Simulation summary

one Fe atom adsorbed on free-standing monolayer h-BN perforated by a six-atom (one-ring) hole (where it lands, in a periodic sheet of 66 atoms) was studied in r2SCAN+rVV10, where its highest occupied level relative to vacuum on the atom side equals -5.21 eV and its LUMO energy relative to the vacuum level on the atom's side equals -3.57 eV.
Within PBE0-D3(BJ)/SMD//B3LYP-D4, Si-O bond breaking by HF(aq) in SiO2 modeled as a Si(OSiH3)2F-OSiH3 cluster (3 further explicit waters, etchant at 1 mol/L, associative path) (remark: this method missed its lab check; the change with temperature is unreliable) is found to have a log10 of the per-bond transition state theory rate in s⁻¹ at 80 °C in 1 M etchant of 3.9.
Within LAK ΔSCF on r2SCAN geometries, a Zn atom (neighbours O at 1.90, 1.91 and 2.04 Å; H at 1.68 Å; nearest metal Zn at 2.92 Å; 1.68 Å from the defect) at an O vacancy holding one H (charge -1; as H on metal; the missing O was bonded to 3 In and 1 Zn; nearest metals Zn at 1.7 Å, In at 2.1 Å, In at 2.4 Å, In at 2.5 Å and In at 3.5 Å) in amorphous In-Ga-Zn oxide (In:Ga:Zn = 3:1:2) (remark: not checked against measurements; a learned potential made the glass; it may ionize in a larger cell; metals trap two of the electrons, and in HSE06 such forms are almost never as stable as charge +1; without the cell's charged background, about 0.2 eV higher per unit of positive charge) is found to have a Zn 2p binding energy relative to the average for zinc in the defect-free film of 0.20 eV.
Ru_3/TiC(100) (clean surface) (lowest form found, unreacted with the surface) was studied in RPBE (remark: the same calculation in r2SCAN+rVV10 missed its lab check; rests on an intact structure that is metastable against reacting with the surface; a cluster reacted with the surface in this method), where its binding energy per atom relative to isolated adatoms (positive = bound) equals 0.52 eV, its E/atom above the bulk metal equals 1.70 eV and its E_bind per atom, free-atom reference (positive = stable) equals 4.27 eV.
6-atom Ir nucleus on a Cu(100) substrate (unreacted with the surface) was studied in r2SCAN+rVV10 (remark: this method missed its lab check; a larger cell may hold a lower, longer shape), where its energy of the heaped or upright form less the flat-lying form equals 1.70 eV.
the aqueous cleavage of the Ge-O bond of Ge(OH)3-OGe(OH)3 (a cluster model of GeO2) by HF2⁻ with NH4⁺ (3 further explicit waters, etchant at 1 mol/L, its parts already together, associative path) was studied in r2SCAN-D4/SMD//B3LYP-D4 (remark: this method missed its lab check; the change with temperature is unreliable), where its per-bond log10 TST rate (rate in s⁻¹) for 1 M preassociated etchant at T = 80 °C equals 8.8.
Within transition-state theory on optB88-vdW//r2SCAN+rVV10, the reaction HfCp(OMe)3 → Hf(C5H5)(OMe)2* + OMe* (HfCp(OMe)3 = (cyclopentadienyl)trimethoxohafnium) at a full inhibitor layer of acetic acid (bound by AcOH → C2H3O2* + ½ H2; 7.6 per nm²) on bare (0001) face of ruthenium (1.57 nm² cell, gas at 10 Pa) (remark: not checked against measurements; from a constrained structure, not a true saddle; the final products' energy is unknown; the inhibitors move aside, over an unknown barrier; with estimated vibrations) is found to have a log10 of the net rate per site in s⁻¹ at 150 °C, ignoring competing reactions of -49.7, a log10 of the net rate per site in s⁻¹ at 250 °C, ignoring competing reactions of -41.3 and a log10 of the net rate per site in s⁻¹ at 350 °C, ignoring competing reactions of -35.5.
a free-standing (001) slab of tetragonal (P42/nmc) HfO2 with 6 cation layers (indexed on a 3.6 × 3.6 × 5.2 Å cell, at +3% biaxial strain, bare, held to its symmetry) was studied in r2SCAN+rVV10 (remark: not checked against measurements), where its xx component of the bulk stress tensor at equal strain (x along the 5.19 Å in-plane cell vector, positive for tension) equals 17.40 GPa, its σ22 for bulk material strained to match the film (axis 2 in-plane and perpendicular to the 5.19 Å cell edge, tension positive) equals 17.40 GPa and its magnitude of the in-plane shear stress along the 5.19 Å cell edge in the bulk crystal at the same strain equals 0.02 GPa.
the gas-phase dissociative ionization e⁻ + Se(vinyl) → Se⁺ + C2H3 + 2 e⁻ was studied in PBE0-D3(BJ)//ωB97X-D3(BJ) (remark: not checked against measurements), where its thermochemical reaction threshold ΔE(0 K) equals 13.00 eV.
Within HSE06 (relaxed in HSE06), N on O's site in amorphous Ga2O3 (at an O site originally bonded to Ga at 1.81 Å, Ga at 1.87 Å, Ga at 1.92 Å) (remark: a learned potential made the glass; not checked against measurements, and a related check on crystals missed; one site in one model) is found to have a transition level ε(0/1+) measured down from the CBM of 1.70 eV, a transition level ε(1−/0) measured down from the CBM of 1.76 eV, a transition level ε(1−/1+) measured from the VBM of 1.88 eV, a transition level ε(0/1+) measured from the VBM of 1.91 eV and a transition level ε(1−/0) measured from the VBM of 1.85 eV.
A substitutional Mg impurity at the Zr site paired with H in an interstitial position in monoclinic O2Zr (in its lowest form at each charge) was studied in HSE06 (remark: not checked against measurements), where its formation energy relative to the unstrained crystal at -1.5% hydrostatic volume strain, charge -1, Fermi energy at the valence band edge equals 16 meV, its formation energy relative to the unstrained crystal at +1.5% hydrostatic volume strain, charge -1, Fermi energy at the valence band edge equals -8 meV, its change in defect formation energy at -2% biaxial strain in the (001) plane for charge state -1, with the Fermi level at the VBM equals 95 meV, its change in defect formation energy at +2% biaxial strain in the (001) plane for charge state -1, with the Fermi level at the VBM equals -75 meV, its formation energy change ΔE_form at the VBM for defect charge -1 (uniaxial stress ∥ [100], -1% strain) equals 56 meV and its formation energy change ΔE_form at the VBM for defect charge -1 (uniaxial stress ∥ [100], +1% strain) equals -56 meV.
a-In-Ga-Zn-O (In:Ga:Zn = 1:1:2) containing an H_i defect (charge -1, with H bonded to Zn at 1.64 Å, Zn at 1.85 Å, and 2.53 Å from the nearest O) was studied in r2SCAN (remark: a learned potential made the glass; this method's wavenumbers just missed their lab check), where its highest harmonic vibrational frequency of H equals 1493 cm-1 and its Bader atomic charge of H equals -0.43 e.
Within rev-vdW-DF2 + harmonic transition-state theory, inward N diffusion at Rh(111) (1.8 N atoms/nm², from its most stable site on the surface to that up to 2.15 Å deep) is found to have a log₁₀ rate constant (s⁻¹) at 200 °C of -2.8, a log₁₀ rate constant (s⁻¹) at 300 °C of 0.0 and a log₁₀ rate constant (s⁻¹) at 400 °C of 1.9.
The reaction O-SiH2(NEt2)* + H → O-SiH2(NEtCHMe)* + H2 (hydrogen abstraction by a radical; following O-H* + SiH2(NEt2)2 → O-SiH2(NEt2)* + HNEt2; the grafted Si is bonded to one O of the surface) on α-cristobalite SiO2(101) with 4.9 single silanols per nm² (1.63 nm² cell) was studied in rev-vdW-DF2//r2SCAN+rVV10 (remark: not checked against measurements; no other adsorption site was searched), where its energy of adsorption of the unreacted species (exothermic taken as negative) equals -0.08 eV.
Within RPBE on r2SCAN+rVV10 geometries, a w-Al0.67Sc0.33N(0001) capacitor (Al(111) electrodes, shorted, V = 0) (8 cation planes thick, ordered alloy with zigzag chains of the rarer cation, fcc Al strained to fit the film, abrupt single-domain model, with 1/3 N removed for each outermost cation at its top interface, polarized away from the top interface) (remark: not checked against measurements; an electrode reconstructed in the reference capacitor) is found to have a top-interface n-type SBH change from its stoichiometric value of -0.19 eV.
tetragonal (P42/nmc) ZrO2 doped with 6.25 at.% Si (cation basis) (clamped to the polar phase's (111) plane at -1% biaxial strain, in its own lowest orientation, one quasi-random Zr30Si2O64 cell) was studied in r2SCAN+rVV10 (remark: not checked against measurements; the tetragonal cell is distorted, and is tetragonal only on average), where its tr(ε∞)/3 equals 4.96.